DFT-PBEsol run on Sn3Se4S2, isolated sheet, +2% in-plane uniaxial strain perpendicular to the shortest lattice vector, other dimensions fixed finished: electron affinity = 5.36 eV
HSE06@PBE run on Li2SrTaNbO7 in I4mm finished: calculated band gap = 3.57 eV
SevenNet-0 (machine-learned potential) run on Ru2RhAgAl4 in R-3m finished: elastic constant C44 = 41.98 GPa, Poisson's ratio (Hill average) = 0.389, longitudinal speed of sound in a polycrystal = 5.483 km/s, transverse speed of sound in a polycrystal = 2.336 km/s, elastic Debye temperature = 325.7 K
DFT-PBEsol run on Ag6GaBi in Pmm2, (001) plane strained biaxially by -0.75% finished: volume = 18.7 Å³/atom
DFT-PBEsol run on VNbO4 in Cmmm, pressurized to 16 GPa finished: longest distance from V to its first shell of neighbours = 1.923 Å, change in volume = -5.875 %
Stillinger-Weber (force field) run on Cd2Hg2SeTe3 in Cm, applied [100]–[010] shear of +1.12% finished: energy relative to the unstrained cell = 0.227 meV/atom, shear stress = 0.201 GPa
MACE-MPA-0 (machine-learned potential) run on Ga5AlN6 in P3m1, (0001) plane strained biaxially by +1.2% finished: volume = 11.7 Å³/atom
MACE-MPA-0 (machine-learned potential) run on Zn4S3Se in P3m1 finished: volume = 21.1 Å³/atom
DFT-PBE run on WMoO6 in P2_1/m, [001] axis strained uniaxially by +1.5% finished: volume = 14.6 Å³/atom
MACE-MPA-0 (machine-learned potential) run on Sc5FeSb3 in P6_3/mcm finished: volume = 21.5 Å³/atom
PET-OMat-S (machine-learned potential) run on Ti3V3C2N4 in C2/m, (001) plane strained biaxially by -2.4% finished: energy relative to the unstrained cell = 19.91 meV/atom, mean in-plane stress, positive in tension = -14.65 GPa
HSE06@PBE run on Mg5Cd3S8 in P222, under uniaxial strain of +1% in the [100] direction, other dimensions fixed finished: calculated band gap = 3.36 eV